Q: What does PBEsol give for Ti2SiGe (Pmmm)?
A: The DOS within ~0.2 eV of EF is 0.591 states/eV per atom and the Fermi-surface average of vF is 3.721 10⁵ m/s.

Task: estimate the r2SCAN result for Sc4PtPd2Zn (R-3m).
Answer: DOS within ~0.2 eV of EF 0.653 states/eV per atom, arithmetic mean of the Voigt and Reuss shear moduli 34.83 GPa, polycrystalline Young's modulus (Hill) 94.95 GPa, elastic tensor component C11 170.6 GPa, elastic tensor component C12 92.79 GPa and elastic tensor component C13 83.62 GPa

Task: estimate the HSEsol result for Li3CoC4 (Immm).
Answer: DOS within ~0.2 eV of EF 0.046 states/eV per atom, DOS spin polarization near EF -1.99 % and largest on-site spin moment 0.472 μ_B

Q: What does PBEsol give for TaZr₄N₄ (No. 87) (+1% (001) biaxial strain)?
A: The DOS within ~0.2 eV of EF is 0.333 states/eV per atom, the strain energy is 4.532 meV/atom and the ⟨σ∥⟩ (tension positive) is 5.751 GPa.

Q: What does PBEsol give for TiBiO₃ (No. 167)?
A: The DOS within ~0.2 eV of EF is 0.429 states/eV per atom.

Task: estimate the LDA result for WIrCoCu (F-43m) (at 4 GPa).
Answer: DOS within ~0.2 eV of EF 0.753 states/eV per atom, Fermi-surface average of vF 2.446 10⁵ m/s, DOS spin polarization near EF 20.16 % and largest on-site spin moment 0.773 μ_B

Task: estimate the PBEsol result for EuRh2 (Fd-3m) (-3.6% biaxial strain in the (001) plane, other dimensions held).
Answer: DOS within ~0.2 eV of EF 2.365 states/eV per atom, DOS spin polarization near EF 76.32 %, largest on-site spin moment 6.590 μ_B, strain energy 51.86 meV/atom and ⟨σ∥⟩ (tension positive) -14.51 GPa

Task: estimate the r2SCAN result for Ir₃Fe (No. 221).
Answer: DOS within ~0.2 eV of EF 0.847 states/eV per atom, Fermi-surface average of vF 4.206 10⁵ m/s, DOS spin polarization near EF 23.50 %, arithmetic mean of the Voigt and Reuss shear moduli 155.8 GPa, polycrystalline Young's modulus (Hill) 400.7 GPa and elastic tensor component C11 443.5 GPa

Q: What does PBEsol give for CdCr2VO6 (R3)?
A: The DOS within ~0.2 eV of EF is 0.498 states/eV per atom, the DOS spin polarization near EF is 99.99 %, the arithmetic mean of the Voigt and Reuss shear moduli is 74.07 GPa, the polycrystalline Young's modulus (Hill) is 198.2 GPa, the elastic tensor component C11 is 329.3 GPa and the elastic tensor component C12 is 181.6 GPa.

Task: estimate the AM05+U+SOC result for FeSc₂CaSe₆ (No. 148).
Answer: DOS within ~0.2 eV of EF 0.481 states/eV per atom, largest on-site spin moment 3.916 μ_B and maximum absolute m_orb over all atomic sites 0.079 μ_B

Task: estimate the HSE06 result for In₅MnYb (No. 123) (remark: 4f moments left out).
Answer: DOS within ~0.2 eV of EF 0.319 states/eV per atom and largest on-site spin moment 4.077 μ_B

Task: estimate the LDA result for CdPt₂Fe (No. 123).
Answer: DOS within ~0.2 eV of EF 0.606 states/eV per atom, Fermi-surface average of vF 4.805 10⁵ m/s, DOS spin polarization near EF -45.45 %, largest on-site spin moment 2.841 μ_B, magnetocrystalline anisotropy energy (positive for an easy axis) -0.250 meV/atom and magnetocrystalline anisotropy energy per unit volume (positive values favor an easy axis) -2.655 MJ/m³

Task: estimate the r2SCAN result for SrIn (P63/mmc) (remark: doubtful).
Answer: DOS within ~0.2 eV of EF 0.521 states/eV per atom

Task: estimate the r2SCAN+SOC result for Hf4NbN4 (I4/m).
Answer: DOS within ~0.2 eV of EF 0.301 states/eV per atom

Q: What does r2SCAN give for PtCdBa (No. 129) (+1.2% (001) biaxial strain)?
A: The DOS within ~0.2 eV of EF is 0.256 states/eV per atom, the strain energy is 1.074 meV/atom and the ⟨σ∥⟩ (tension positive) is 0.523 GPa.

Task: estimate the TASK result for Ga4PBi3 (P-43m).
Answer: DOS within ~0.2 eV of EF 0.015 states/eV per atom

Q: What does PBEsol give for BiNbSc (No. 139)?
A: The DOS within ~0.2 eV of EF is 0.715 states/eV per atom.

Task: estimate the r2SCAN result for Ta₃B₄ (No. 71).
Answer: DOS within ~0.2 eV of EF 0.250 states/eV per atom

Q: What does HSE06 give for Ru₅W₂ (No. 166) (+2.4% (0001) biaxial strain)?
A: The DOS within ~0.2 eV of EF is 0.798 states/eV per atom, the strain energy is 28.71 meV/atom and the ⟨σ∥⟩ (tension positive) is 13.51 GPa.

Task: estimate the LDA result for CoMn₂Ge (No. 216) (at 8 GPa).
Answer: DOS within ~0.2 eV of EF 0.869 states/eV per atom, Fermi-surface average of vF 1.323 10⁵ m/s, DOS spin polarization near EF 86.32 % and largest on-site spin moment 2.350 μ_B

Task: estimate the PBEsol result for Sc2InSe (R-3m) (+3% uniaxial strain along [11-20]).
Answer: DOS within ~0.2 eV of EF 0.559 states/eV per atom, Fermi-surface average of vF 3.775 10⁵ m/s, strain energy 4.014 meV/atom and uniaxial stress σ (positive in tension) 1.930 GPa

Task: estimate the PBEsol result for In₃As₂Sb (No. 71) (+3% (001) biaxial strain).
Answer: DOS within ~0.2 eV of EF 0.581 states/eV per atom, strain energy 10.45 meV/atom and ⟨σ∥⟩ (tension positive) 2.283 GPa

Task: estimate the MS2 result for RuGe (No. 194) (relaxed from the NiAs structure type).
Answer: DOS within ~0.2 eV of EF 0.498 states/eV per atom and energy difference ΔE with respect to the P213 phase 188.4 meV/atom

Q: What does GW (G0W0 from PBEsol) give for CuPt (No. 221)?
A: The DOS within ~0.2 eV of EF is 1.266 states/eV per atom and the Fermi-surface average of vF is 2.985 10⁵ m/s.